{"compound": "Mg5Ag4Zn(1 0 1)", "space_group": "P4/mmm, #123", "system": "slab thickness = 9.8 Å", "method": "PET-OMat-S (machine-learned potential)", "γ_surf [J/m²]": 0.94}
{"compound": "CsRbPdSe2", "space_group": "Imm2, #44", "method": "HSE12", "calculated energy band gap [eV]": 2.09}
{"compound": "Hf3Zr2C2N3", "space_group": "Cm", "system": "neutral N-on-C antisite (next to 6 Hf), 30-atom cell, from the pure elements", "method": "HSE06 hybrid DFT", "remark": "doubtful: it includes the strain energy of another functional's geometry", "formation energy E_f [eV]": -1.29}
{"compound": "YPd7Si2(1 0 0)", "space_group": "I4/mmm, #139", "system": "slab thickness = 4.0 Å", "method": "r2SCAN+D3(BJ)", "density of electronic states g(E) within roughly 0.2 eV on either side of the Fermi level [states/eV per atom]": 0.432}